Relaxed structures from a DFT study of CH3OH adsorbed on Ru(10-15) precovered with 1.2 chd per nm²

They can include metastable forms and reference structures, such as a clean host or a free molecule. Learned potentials proposed many of the starting structures, and made any amorphous part.

A slab (C13H20ORu100), relaxed in rev-vdW-DF2 with the first 50 atoms held:
134
Lattice="14.2115 0 0 -6.4626 11.9131 0 0 0 25" pbc="T T F"
Ru 7.378 0.919 6
Ru 6.086 3.301 6
Ru 4.793 5.684 6
Ru 3.501 8.067 6
Ru 2.208 10.449 6
Ru 0.273 0.148 6.134
Ru -1.02 2.53 6.134
Ru -2.312 4.913 6.134
Ru -3.605 7.296 6.134
Ru -4.897 9.678 6.134
Ru 4.793 1.058 6.803
Ru 3.501 3.441 6.803
Ru 2.208 5.824 6.803
Ru 0.916 8.206 6.803
Ru -0.377 10.589 6.803
Ru 11.899 0.287 6.937
Ru 10.607 2.67 6.937
Ru 9.314 5.053 6.937
Ru 8.022 7.435 6.937
Ru 6.729 9.818 6.937
Ru 2.208 1.198 7.607
Ru 0.916 3.581 7.607
Ru -0.377 5.963 7.607
Ru -1.669 8.346 7.607
Ru -2.962 10.729 7.607
Ru 9.314 0.427 7.741
Ru 8.022 2.81 7.741
Ru 6.729 5.192 7.741
Ru 5.437 7.575 7.741
Ru 4.144 9.957 7.741
Ru -0.377 1.338 8.411
Ru -1.669 3.72 8.411
Ru -2.962 6.103 8.411
Ru -4.254 8.485 8.411
Ru -5.547 10.868 8.411
Ru 6.729 0.567 8.544
Ru 5.437 2.949 8.544
Ru 4.144 5.332 8.544
Ru 2.852 7.714 8.544
Ru 1.559 10.097 8.544
Ru 11.25 1.477 9.214
Ru 9.957 3.86 9.214
Ru 8.665 6.242 9.214
Ru 7.372 8.625 9.214
Ru 6.08 11.008 9.214
Ru 4.144 0.706 9.348
Ru 2.852 3.089 9.348
Ru 1.559 5.471 9.348
Ru 0.267 7.854 9.348
Ru -1.026 10.237 9.348
Ru 8.669 1.621 10.013
Ru 7.376 4.004 10.004
Ru 6.086 6.387 10.006
Ru 4.798 8.772 10.008
Ru 3.501 11.148 10.013
Ru 1.573 0.851 10.12
Ru 0.279 3.234 10.128
Ru -1.02 5.619 10.127
Ru -2.304 7.992 10.126
Ru -3.601 10.382 10.113
Ru 6.082 1.757 10.797
Ru 4.79 4.14 10.795
Ru 3.496 6.523 10.798
Ru 2.203 8.906 10.795
Ru 0.905 11.284 10.804
Ru 13.171 0.981 10.943
Ru 11.878 3.366 10.925
Ru 9.301 8.128 10.947
Ru 8.008 10.511 10.946
Ru 10.585 5.747 10.96
Ru 3.475 1.885 11.65
Ru -0.396 9.044 11.647
Ru -1.685 11.417 11.65
Ru 10.57 1.117 11.717
Ru 9.289 3.502 11.711
Ru 2.188 4.27 11.653
Ru 8.003 5.88 11.707
Ru 0.884 6.645 11.656
Ru 6.702 8.266 11.717
Ru 5.419 10.647 11.728
Ru 0.903 2.003 12.325
Ru -0.399 4.393 12.333
Ru -1.713 6.813 12.336
Ru -2.969 9.179 12.307
Ru -4.275 11.559 12.327
Ru 7.961 1.23 12.478
Ru 6.679 3.618 12.469
Ru 5.383 6.005 12.474
Ru 4.093 8.392 12.471
Ru 2.791 10.767 12.477
Ru 12.572 2.169 13.117
Ru 8.726 9.386 13.143
Ru 7.43 11.727 13.088
Ru 5.478 1.461 13.234
Ru 4.191 3.818 13.233
Ru 11.311 4.556 13.151
Ru 2.904 6.206 13.237
Ru 9.975 6.998 13.167
Ru 1.624 8.56 13.231
Ru 0.336 10.973 13.284
H 7.129 6.537 14.349
H -0.096 4.75 14.397
H -1.805 10.371 14.516
O -0.973 10.464 15.047
C 11.672 2.264 15.119
H 10.95 1.445 15.186
C 13.074 2.024 15.248
C 11.172 3.623 15.184
C -2.149 4.737 15.214
C 9.116 6.727 15.19
H -0.754 8.375 15.175
H 6.102 8.435 15.225
C -4.767 9.207 15.235
C 8.032 9.407 15.203
C 7.607 6.87 15.295
C -4.237 7.853 15.281
H 10.111 3.754 15.421
C -0.651 4.524 15.358
H 13.372 1.004 15.531
H 9.513 5.772 15.539
H -4.096 10.036 15.473
H 7.681 10.41 15.49
H 0.8 2.928 15.59
H -2.532 5.671 15.631
H -3.201 7.724 15.605
C 7.113 8.285 15.64
C -0.261 3.116 15.822
C -0.743 9.268 15.824
H -0.229 5.281 16.044
H 7.243 6.159 16.057
H 0.246 9.38 16.284
H -1.51 9.187 16.61
H 7.016 8.372 16.74
H -0.359 3.074 16.926

A slab (C13H20ORu100), relaxed in rev-vdW-DF2 with the first 50 atoms held:
134
Lattice="14.2115 0 0 -6.4626 11.9131 0 0 0 25" pbc="T T F"
Ru 7.378 0.919 6
Ru 6.086 3.301 6
Ru 4.793 5.684 6
Ru 3.501 8.067 6
Ru 2.208 10.449 6
Ru 0.273 0.148 6.134
Ru -1.02 2.53 6.134
Ru -2.312 4.913 6.134
Ru -3.605 7.296 6.134
Ru -4.897 9.678 6.134
Ru 4.793 1.058 6.803
Ru 3.501 3.441 6.803
Ru 2.208 5.824 6.803
Ru 0.916 8.206 6.803
Ru -0.377 10.589 6.803
Ru 11.899 0.287 6.937
Ru 10.607 2.67 6.937
Ru 9.314 5.053 6.937
Ru 8.022 7.435 6.937
Ru 6.729 9.818 6.937
Ru 2.208 1.198 7.607
Ru 0.916 3.581 7.607
Ru -0.377 5.963 7.607
Ru -1.669 8.346 7.607
Ru -2.962 10.729 7.607
Ru 9.314 0.427 7.741
Ru 8.022 2.81 7.741
Ru 6.729 5.192 7.741
Ru 5.437 7.575 7.741
Ru 4.144 9.957 7.741
Ru -0.377 1.338 8.411
Ru -1.669 3.72 8.411
Ru -2.962 6.103 8.411
Ru -4.254 8.485 8.411
Ru -5.547 10.868 8.411
Ru 6.729 0.567 8.544
Ru 5.437 2.949 8.544
Ru 4.144 5.332 8.544
Ru 2.852 7.714 8.544
Ru 1.559 10.097 8.544
Ru 11.25 1.477 9.214
Ru 9.957 3.86 9.214
Ru 8.665 6.242 9.214
Ru 7.372 8.625 9.214
Ru 6.08 11.008 9.214
Ru 4.144 0.706 9.348
Ru 2.852 3.089 9.348
Ru 1.559 5.471 9.348
Ru 0.267 7.854 9.348
Ru -1.026 10.237 9.348
Ru 8.666 1.62 10.009
Ru 7.38 4.005 10.003
Ru 6.089 6.389 10.011
Ru 4.796 8.766 10.009
Ru 3.499 11.152 10.012
Ru 1.571 0.852 10.128
Ru 0.273 3.237 10.127
Ru -1.012 5.61 10.128
Ru -2.307 7.997 10.111
Ru -3.597 10.382 10.12
Ru 6.082 1.756 10.795
Ru 4.788 4.141 10.798
Ru 3.496 6.523 10.796
Ru 2.202 8.907 10.796
Ru 0.907 11.285 10.803
Ru 13.171 0.985 10.925
Ru 9.299 8.127 10.939
Ru 8.001 10.512 10.942
Ru 11.876 3.363 10.961
Ru 10.595 5.745 10.952
Ru 0.892 6.652 11.647
Ru -1.687 11.412 11.648
Ru 10.579 1.113 11.711
Ru 3.477 1.888 11.652
Ru 9.297 3.503 11.706
Ru 2.179 4.266 11.656
Ru 7.994 5.881 11.717
Ru 6.705 8.263 11.732
Ru -0.397 9.044 11.651
Ru 5.406 10.649 11.717
Ru 0.894 2.01 12.332
Ru -0.418 4.427 12.336
Ru -1.671 6.804 12.313
Ru -2.995 9.177 12.32
Ru -4.263 11.528 12.328
Ru 7.962 1.228 12.475
Ru 6.676 3.622 12.471
Ru 5.382 6.008 12.474
Ru 4.094 8.388 12.472
Ru 2.788 10.766 12.477
Ru 10.016 7.002 13.14
Ru 8.722 9.34 13.085
Ru 7.404 11.698 13.116
Ru 5.476 1.46 13.231
Ru 12.606 2.171 13.152
Ru 4.196 3.825 13.237
Ru 11.279 4.617 13.167
Ru 2.896 6.196 13.234
Ru 1.627 8.565 13.235
Ru 0.329 10.977 13.282
H 1.216 2.355 14.377
H 8.473 4.107 14.368
H -1.809 10.275 14.529
O -0.979 10.473 15.037
C 6.51 11.8 15.122
C 12.48 1.249 15.189
C -0.834 2.358 15.208
C 10.457 4.346 15.201
H 7.409 5.995 15.217
C -3.477 6.829 15.228
C 9.319 7.004 15.2
H 5.785 10.985 15.195
C 7.911 11.554 15.245
C 0.663 2.138 15.342
C 8.945 4.46 15.309
C -2.916 5.489 15.277
H -0.513 8.438 15.302
H 11.422 1.386 15.434
H -2.816 7.667 15.451
H 8.95 8.002 15.483
H 8.205 10.533 15.529
H 2.107 0.537 15.576
H -1.205 3.298 15.622
H 10.872 3.402 15.558
H -1.871 5.39 15.585
C 8.42 5.868 15.639
C 1.047 0.73 15.812
C -0.642 9.361 15.895
H 1.094 2.898 16.017
H 8.596 3.749 16.078
H 0.304 9.62 16.384
H 8.314 5.962 16.738
H -1.428 9.227 16.653
H 0.954 0.695 16.916

A slab (C13H20ORu100), relaxed in rev-vdW-DF2 with the first 50 atoms held:
134
Lattice="14.2115 0 0 -6.4626 11.9131 0 0 0 25" pbc="T T F"
Ru 7.378 0.919 6
Ru 6.086 3.301 6
Ru 4.793 5.684 6
Ru 3.501 8.067 6
Ru 2.208 10.449 6
Ru 0.273 0.148 6.134
Ru -1.02 2.53 6.134
Ru -2.312 4.913 6.134
Ru -3.605 7.296 6.134
Ru -4.897 9.678 6.134
Ru 4.793 1.058 6.803
Ru 3.501 3.441 6.803
Ru 2.208 5.824 6.803
Ru 0.916 8.206 6.803
Ru -0.377 10.589 6.803
Ru 11.899 0.287 6.937
Ru 10.607 2.67 6.937
Ru 9.314 5.053 6.937
Ru 8.022 7.435 6.937
Ru 6.729 9.818 6.937
Ru 2.208 1.198 7.607
Ru 0.916 3.581 7.607
Ru -0.377 5.963 7.607
Ru -1.669 8.346 7.607
Ru -2.962 10.729 7.607
Ru 9.314 0.427 7.741
Ru 8.022 2.81 7.741
Ru 6.729 5.192 7.741
Ru 5.437 7.575 7.741
Ru 4.144 9.957 7.741
Ru -0.377 1.338 8.411
Ru -1.669 3.72 8.411
Ru -2.962 6.103 8.411
Ru -4.254 8.485 8.411
Ru -5.547 10.868 8.411
Ru 6.729 0.567 8.544
Ru 5.437 2.949 8.544
Ru 4.144 5.332 8.544
Ru 2.852 7.714 8.544
Ru 1.559 10.097 8.544
Ru 11.25 1.477 9.214
Ru 9.957 3.86 9.214
Ru 8.665 6.242 9.214
Ru 7.372 8.625 9.214
Ru 6.08 11.008 9.214
Ru 4.144 0.706 9.348
Ru 2.852 3.089 9.348
Ru 1.559 5.471 9.348
Ru 0.267 7.854 9.348
Ru -1.026 10.237 9.348
Ru 8.667 1.623 10.008
Ru 7.378 4.003 10.01
Ru 6.09 6.389 10.011
Ru 4.795 8.766 10.012
Ru 3.502 11.152 10.006
Ru 1.569 0.852 10.127
Ru 0.271 3.236 10.131
Ru -1.011 5.611 10.128
Ru -2.308 7.998 10.11
Ru -3.597 10.383 10.117
Ru 6.076 1.755 10.804
Ru 4.787 4.139 10.799
Ru 3.496 6.522 10.796
Ru 2.203 8.906 10.795
Ru 0.912 11.29 10.796
Ru 13.172 0.987 10.924
Ru 10.593 5.745 10.949
Ru 9.3 8.129 10.943
Ru 8.001 10.512 10.937
Ru 11.875 3.367 10.967
Ru 0.895 6.654 11.647
Ru -0.399 9.035 11.648
Ru -1.692 11.425 11.647
Ru 10.583 1.116 11.708
Ru 3.484 1.882 11.654
Ru 9.294 3.497 11.71
Ru 2.174 4.263 11.657
Ru 7.994 5.888 11.715
Ru 6.703 8.264 11.731
Ru 5.406 10.652 11.719
Ru 0.899 1.996 12.339
Ru -0.418 4.429 12.34
Ru -1.667 6.8 12.31
Ru -2.986 9.195 12.317
Ru -4.282 11.53 12.324
Ru 7.965 1.238 12.473
Ru 6.667 3.614 12.478
Ru 5.384 6.005 12.473
Ru 4.091 8.386 12.475
Ru 2.801 10.768 12.471
Ru 12.598 2.179 13.147
Ru 10.023 7.022 13.13
Ru 8.713 9.347 13.086
Ru 7.389 11.694 13.126
Ru 4.187 3.841 13.236
Ru 11.275 4.638 13.173
Ru 2.896 6.196 13.234
Ru 1.611 8.581 13.237
Ru 0.341 10.948 13.232
Ru 5.508 1.439 13.282
H 3.48 0.444 14.422
H 8.467 4.291 14.415
H 1.141 2.248 14.542
O 4.237 0.729 15.004
H 5.467 11.156 15.019
C 12.71 0.008 15.059
H -1.545 10.652 15.149
C 12.295 1.393 15.167
C -0.94 2.432 15.236
C 10.462 4.515 15.228
C -3.457 7.004 15.193
C 9.335 7.177 15.184
C 8.951 4.64 15.35
C -2.909 5.659 15.255
H 7.421 6.181 15.291
C 7.607 11.566 15.302
H 11.239 1.591 15.377
H -2.785 7.844 15.384
H 8.972 8.187 15.444
C 0.525 2.104 15.473
H -1.855 5.562 15.536
H -1.262 3.405 15.61
H 10.882 3.589 15.624
H 7.793 10.523 15.59
C 8.445 6.056 15.68
C -1.791 11.516 15.797
H 1.8 0.403 15.902
C 0.738 0.676 15.986
H 8.605 3.937 16.128
H 0.96 2.832 16.179
H -0.899 11.841 16.345
H -2.585 11.231 16.506
H 8.38 6.166 16.781
H 0.493 0.657 17.068

A slab (C13H20ORu100), relaxed in rev-vdW-DF2 with the first 50 atoms held:
134
Lattice="14.2115 0 0 -6.4626 11.9131 0 0 0 25" pbc="T T F"
Ru 7.378 0.919 6
Ru 6.086 3.301 6
Ru 4.793 5.684 6
Ru 3.501 8.067 6
Ru 2.208 10.449 6
Ru 0.273 0.148 6.134
Ru -1.02 2.53 6.134
Ru -2.312 4.913 6.134
Ru -3.605 7.296 6.134
Ru -4.897 9.678 6.134
Ru 4.793 1.058 6.803
Ru 3.501 3.441 6.803
Ru 2.208 5.824 6.803
Ru 0.916 8.206 6.803
Ru -0.377 10.589 6.803
Ru 11.899 0.287 6.937
Ru 10.607 2.67 6.937
Ru 9.314 5.053 6.937
Ru 8.022 7.435 6.937
Ru 6.729 9.818 6.937
Ru 2.208 1.198 7.607
Ru 0.916 3.581 7.607
Ru -0.377 5.963 7.607
Ru -1.669 8.346 7.607
Ru -2.962 10.729 7.607
Ru 9.314 0.427 7.741
Ru 8.022 2.81 7.741
Ru 6.729 5.192 7.741
Ru 5.437 7.575 7.741
Ru 4.144 9.957 7.741
Ru -0.377 1.338 8.411
Ru -1.669 3.72 8.411
Ru -2.962 6.103 8.411
Ru -4.254 8.485 8.411
Ru -5.547 10.868 8.411
Ru 6.729 0.567 8.544
Ru 5.437 2.949 8.544
Ru 4.144 5.332 8.544
Ru 2.852 7.714 8.544
Ru 1.559 10.097 8.544
Ru 11.25 1.477 9.214
Ru 9.957 3.86 9.214
Ru 8.665 6.242 9.214
Ru 7.372 8.625 9.214
Ru 6.08 11.008 9.214
Ru 4.144 0.706 9.348
Ru 2.852 3.089 9.348
Ru 1.559 5.471 9.348
Ru 0.267 7.854 9.348
Ru -1.026 10.237 9.348
Ru 8.667 1.622 10.008
Ru 7.378 4.003 10.009
Ru 6.09 6.389 10.011
Ru 4.795 8.766 10.012
Ru 3.502 11.152 10.006
Ru 1.569 0.852 10.127
Ru 0.271 3.236 10.131
Ru -1.011 5.611 10.128
Ru -2.308 7.997 10.11
Ru -3.596 10.382 10.118
Ru 6.076 1.755 10.804
Ru 4.787 4.139 10.799
Ru 3.496 6.522 10.796
Ru 2.203 8.905 10.795
Ru 0.912 11.29 10.796
Ru 13.173 0.987 10.924
Ru 10.593 5.745 10.95
Ru 9.3 8.129 10.943
Ru 8.001 10.512 10.937
Ru 11.876 3.367 10.965
Ru 0.895 6.654 11.647
Ru -0.399 9.035 11.649
Ru -1.692 11.425 11.646
Ru 10.584 1.116 11.708
Ru 3.484 1.882 11.655
Ru 9.294 3.497 11.709
Ru 2.174 4.263 11.657
Ru 7.995 5.888 11.715
Ru 6.704 8.264 11.731
Ru 5.405 10.652 11.718
Ru 0.898 1.998 12.339
Ru -0.418 4.428 12.34
Ru -1.668 6.8 12.311
Ru -2.986 9.193 12.318
Ru -4.281 11.53 12.323
Ru 7.966 1.238 12.473
Ru 6.667 3.613 12.478
Ru 5.384 6.004 12.473
Ru 4.091 8.385 12.475
Ru 2.801 10.768 12.471
Ru 12.596 2.176 13.148
Ru 10.024 7.021 13.132
Ru 8.715 9.347 13.086
Ru 7.391 11.694 13.125
Ru 4.187 3.841 13.236
Ru 11.273 4.633 13.171
Ru 2.896 6.195 13.234
Ru 1.611 8.58 13.237
Ru 0.342 10.948 13.232
Ru 5.509 1.438 13.282
H 3.501 0.405 14.415
H 8.455 4.286 14.4
H 1.135 2.261 14.538
O 4.248 0.704 15.003
H 5.51 11.109 15.035
H -1.498 10.64 15.142
C 6.279 11.886 15.064
C 12.307 1.353 15.165
C -0.947 2.409 15.238
C 10.451 4.477 15.22
C -3.44 6.961 15.197
C 9.355 7.152 15.194
C 8.941 4.62 15.34
C -2.905 5.61 15.258
H 7.429 6.179 15.299
C 7.646 11.556 15.3
H 11.247 1.535 15.37
H -2.757 7.792 15.389
C 0.525 2.104 15.47
H -1.856 5.5 15.548
H 9.006 8.164 15.462
H -1.286 3.372 15.622
H 10.857 3.54 15.606
H 7.854 10.515 15.585
C 8.453 6.038 15.683
C -1.762 11.497 15.793
H 1.831 0.425 15.889
C 0.765 0.68 15.979
H 8.584 3.913 16.109
H 0.95 2.839 16.176
H -0.877 11.835 16.345
H -2.552 11.193 16.497
H 8.394 6.14 16.785
H 0.526 0.655 17.062
